Formula	Case	Theory	Remark	Result
(001)-oriented monoclinic HfO₂ between (001)-oriented Ti₃AlC electrodes	Nb on Hf's site (2.2 Å into the monoclinic HfO2(001) from the electrode's outer plane; nearest its centre are Nb at 0.0 Å, O at 1.9 Å and O at 2.0 Å) in a stack	PBEsol on r2SCAN geometries	atoms' shifts narrowly missed their lab check; one small model of the interface; the stack's own moments are left out	initial-state Hf 4f core-level shift (CLS) in binding energy due to the defect for a single atom at 3.7 Å from its centre (higher in value of 2 inequivalent sites there) 0.02 eV; defect-induced initial-state Ti 2p core-level shift for one atom 3.9 Å from the defect center 0.05 eV
HfO2/SiO2 on Si(110)	interstitial H (charge -1; 0.6 Å into the amorphous SiO2 from the SiO2/HfO2 interface nearest the channel's lower face; nearest its centre are H at 0.0 Å, Hf at 2.0 Å and O at 2.2 Å) in a stack	PBEsol on HSE06 geometries	atoms' shifts narrowly missed their lab check; one small model of the interface	defect-induced initial-state Hf 4f core-level shift for one atom 3.6 Å from the defect center -0.09 eV; defect-induced initial-state Si 2p core-level shift for one atom 3.6 Å from the defect center -0.42 eV; defect-induced initial-state O 1s core-level shift for one atom 3.7 Å from the defect center -0.34 eV
HfO2 on Si(001)	O vacancy (charge 0; 6.6 Å into the amorphous HfO2 from the interface; nearest its centre are Hf at 1.6 Å, Hf at 2.0 Å and Hf at 2.4 Å) in a stack	PBEsol on HSE06 geometries	atoms' shifts narrowly missed their lab check; one small model of the interface	defect-induced initial-state Hf 4f core-level shift for one atom 1.6 Å from the defect center -0.11 eV; defect-induced initial-state Hf 4f core-level shift for one atom 2.0 Å from the defect center 0.03 eV; defect-induced initial-state Hf 4f core-level shift for one atom 2.4 Å from the defect center -0.24 eV; defect-induced initial-state O 1s core-level shift for one atom 2.4 Å from the defect center 0.44 eV; defect-induced initial-state O 1s core-level shift for one atom 2.5 Å from the defect center 0.18 eV; defect-induced O 1s core-level binding energy shift (initial-state approximation, mean of 2 atoms at 2.8 Å from the defect centre) 0.03 eV
(100)-oriented orthorhombic Hf₀.₅Zr₀.₅O₂ on amorphous SiO₂	O vacancy (charge 0; 5.9 Å into the orthorhombic Hf0.5Zr0.5O2 from the interface; nearest its centre are Zr at 2.0 Å, Zr at 2.1 Å and Hf at 2.1 Å) in a stack	PBEsol on HSE06 geometries	atoms' shifts narrowly missed their lab check; one small model of the interface; the alloy is an ordered stand-in	defect-induced initial-state Hf 4f core-level shift for one atom 3.4 Å from the defect center -0.07 eV; defect-induced initial-state O 1s core-level shift for one atom 3.5 Å from the defect center 0.02 eV